First-principles data

compound & case & method & remark & result \\
\hline
clean (100)-oriented TiN surface & (ethylcyclopentadienyl)(pyrrolyl)ruthenium adsorbed, 1.16 nm² cell, gas at 10 Pa & transition-state theory on rev-vdW-DF2//r2SCAN+rVV10 & not checked against measurements; a lower, reacted state exists & lg θeq for molecular adsorption at 250 °C, with no reactions considered -1.2 \\
clean, unfunctionalized surface of amorphous HfO₂ & methoxo(methyl)bis(methylcyclopentadienyl)hafnium adsorbed, 1.19 nm² cell & transition-state theory on ωB97M-V//r2SCAN+rVV10 & not checked against measurements; crowded by its periodic images; one patch of a glass that a learned potential made; the adsorbed molecule has a nearly broken bond & kB T² d ln k_des/dT for molecular desorption at 250 °C 2.99 eV; 150 °C rate constant for desorption as the intact molecule, as log10(k/s⁻¹) -15.3; 250 °C rate constant for desorption as the intact molecule, as log10(k/s⁻¹) -8.5; 350 °C rate constant for desorption as the intact molecule, as log10(k/s⁻¹) -3.8; 450 °C rate constant for desorption as the intact molecule, as log10(k/s⁻¹) -0.5 \\
α-cristobalite SiO₂(101) with a surface Si-H density of 4.9 nm⁻² & reaction Si-H* + Ru(PhEt)(Et-chd) → Si-Ru(PhEt)(Et-chd·H)* (Ru(PhEt)(Et-chd) = (1-ethyl-1,4-cyclohexadiene)(ethylbenzene)ruthenium), 1.63 nm² cell & ωB97M-V//r2SCAN+rVV10 & r2SCAN+rVV10 missed its lab check on barriers; a lower path may exist & ΔE‡ (from the adsorbed state) 1.88 eV; apparent barrier (transition state vs. separated reactants) 1.12 eV \\
bare W(110) surface & reaction Hf(MeCp)2Me2 → C14H19Hf* + H* (by C-H scission; Hf(MeCp)2Me2 = dimethylbis(methylcyclopentadienyl)hafnium) at a full inhibitor layer of (dimethylamino)trimethylsilane (bound by SiMe3(NMe2) → SiC5H14N* + ½ H2; 2.0 per nm²), less one molecule per cell,, 1.48 nm² cell, gas at 10 Pa & transition-state theory on r2SCAN+rVV10 & not checked against measurements; other bonds change too; with estimated vibrations & log10 of the reverse rate constant in s⁻¹ at 250 °C 6.0; base-10 logarithm of the reactive sticking coefficient, 250 °C 0.0 \\